Computed values

According to r²SCAN, Pb4CdS4Se (space group R3m, rhombohedral) (+0.75% axial strain in the [11-20] direction) has a length of lattice vector a of 4.181 Å, a cell length c of 51.10 Å, a ρ_calc of 7.359 g/cm³, a mean nearest-neighbor separation of 2.915 Å, a shortest Pb nearest-neighbour distance of 2.955 Å and a distance from lead to the furthest atom in its first coordination sphere of 3.067 Å. According to r2SCAN+rVV10, TiHf2Se3Te3 (space group Cm, monoclinic) has a length of lattice vector a of 14.68 Å, a b of 3.781 Å, a cell length c of 9.222 Å, a ρ_calc of 6.963 g/cm³, a mean nearest-neighbor separation of 2.685 Å and a conventional unit cell angle β of 107.3 degrees. At the HSE level, BiLuC3N6 (space group R3, rhombohedral) (biaxial ε∥ = -2%, (0001) plane) shows a length of lattice vector a of 6.347 Å, a cell length c of 15.13 Å, a ρ_calc of 4.757 g/cm³, a mean nearest-neighbor separation of 1.408 Å, a shortest N nearest-neighbour distance of 1.204 Å and a distance from nitrogen to the furthest atom in its first coordination sphere of 1.238 Å. According to GGA-PBEsol, Al6Fe6Cu3Mn (space group C2, monoclinic) (biaxial ε∥ = -1%, (010) plane) has a length of lattice vector a of 4.877 Å, a b of 16.30 Å, a cell length c of 4.877 Å, a ρ_calc of 6.770 g/cm³, a mean nearest-neighbor separation of 2.404 Å and a shortest Cu nearest-neighbour distance of 2.439 Å. According to r²SCAN, SnPt4Sr2GeSi2 (space group P-4m2, tetragonal) (pressurized to 16 GPa) has a length of lattice vector a of 4.209 Å, a cell length c of 10.03 Å, a ρ_calc of 11.24 g/cm³, a mean nearest-neighbor separation of 2.556 Å, a shortest Si nearest-neighbour distance of 2.307 Å and a distance from silicon to the furthest atom in its first coordination sphere of 2.421 Å. At the HSE level, NaCs2SbO4 (space group I-4, tetragonal) (pressurized to 0.5 GPa) shows a length of lattice vector a of 6.439 Å, a cell length c of 8.394 Å, a ρ_calc of 4.528 g/cm³, a mean nearest-neighbor separation of 2.239 Å, a shortest O nearest-neighbour distance of 1.886 Å and a distance from oxygen to the furthest atom in its first coordination sphere of 1.886 Å. According to r²SCAN, MoCo4Al5 (space group P4/mmm) (+2.4% biaxial strain in the (001) plane) has a length of lattice vector a of 2.887 Å, a cell length c of 14.81 Å, a ρ_calc of 6.276 g/cm³, a mean nearest-neighbor separation of 2.492 Å, a shortest Co nearest-neighbour distance of 2.449 Å and a distance from cobalt to the furthest atom in its first coordination sphere of 2.477 Å. According to r²SCAN, AuHfF6 (space group Fm-3m, cubic) has a length of lattice vector a of 8.471 Å, a ρ_calc of 5.348 g/cm³ and a mean nearest-neighbor separation of 2.019 Å.